Calculated properties

(11-20)-oriented hexagonal ScSH surface (P-6m2, no. 187), film thickness 3.5 Å by r2SCAN meta-GGA => surface energy γ 0.81 J/m2
(0001)-oriented hexagonal Co3Ti surface (P6_3/mmc, no. 194), film thickness 14.4 Å by DFT (PBEsol) => surface energy γ 2.62 J/m2
orthorhombic AgF2 (argentic fluoride) (Pbcn, no. 60), (010) surface, film thickness 5.3 Å by AM05 (remark: doubtful: it includes the strain energy of another functional's geometry) => surface energy γ 0.63 J/m2
(100)-oriented tetragonal Ga2Y2Mg surface (P4/mbm, no. 127), film thickness 7.3 Å by DFT-LDA (remark: doubtful: it includes the strain energy of another functional's geometry) => surface energy γ 1.53 J/m2
(001)-oriented tetragonal Pd4BaGe4 surface (I4/m, no. 87), film thickness 9.5 Å by MACE-MPA-0 (machine-learned potential) => surface energy γ 0.60 J/m2
(101)-oriented tetragonal Ir2RuW3 surface (P4/mmm, no. 123), film thickness 8.0 Å by DFT (PBEsol) => surface energy γ 3.54 J/m2
(110)-oriented tetragonal CdPb4S5 surface (I4, no. 79), film thickness 6.5 Å by r2SCAN meta-GGA => surface energy γ 0.23 J/m2
(010)-oriented orthorhombic Sn2Ti surface (Fddd, no. 70), film thickness 4.8 Å by GAM (remark: doubtful: it includes the strain energy of another functional's geometry) => surface energy γ 0.89 J/m2
hexagonal RuB (ruthenium monoboride) (P6_3/mmc, no. 194), (10-10) surface, film thickness 7.4 Å by DFT (PBEsol) => surface energy γ 2.47 J/m2
(110)-oriented tetragonal Al2Ca4N surface (I4_1/amd, no. 141), film thickness 8.5 Å by r2SCAN+D3(BJ)-ATM => surface energy γ 1.08 J/m2
(010)-oriented orthorhombic ordered Hf0.5Zr0.5Ge surface (Pmc2_1, no. 26), film thickness 5.3 Å by PET-OMat-S (machine-learned potential) => surface energy γ 1.85 J/m2
(100)-oriented orthorhombic ordered Mg0.4Cd0.6S surface (Imm2, no. 44), film thickness 8.1 Å by r2SCAN meta-GGA => surface energy γ 0.54 J/m2